First-principles data

monoclinic Mo2W3Al in Cm by r2SCAN meta-GGA => Mo–neighbour distance averaged over the 8 closest atoms 2.714 angstrom, W–neighbour distance averaged over the 8 closest atoms 2.724 angstrom
monoclinic Nb2Mo2WAl in Cm by r2SCAN meta-GGA => Mo–neighbour distance averaged over the 8 closest atoms 2.749 angstrom, Nb–neighbour distance averaged over the 8 closest atoms 2.794 angstrom
monoclinic Mo3WSb6 in Cm by r2SCAN meta-GGA => Mo–neighbour distance averaged over the 8 closest atoms 2.805 angstrom, W–neighbour distance averaged over the 8 closest atoms 2.815 angstrom
orthorhombic Zr3MoW in Cmcm by r2SCAN meta-GGA => Mo–neighbour distance averaged over the 8 closest atoms 2.887 angstrom